At the LAK on r²SCAN geometries level, a Ga atom (bonded to 4 O; 3.89 Å from the defect) at interstitial H (charge +1; as a hydroxyl; nearest metals Zn at 2.5 Å, Ga at 2.6 Å, In at 2.6 Å, In at 2.7 Å and In at 2.7 Å) in a-InGaZnO (In:Ga:Zn = 2:3:1) (remark: such values missed their lab check; a learned potential made the glass; the sign means little, as η is near 1) shows a NQCC C_Q for Ga-71 of 17.9 MHz.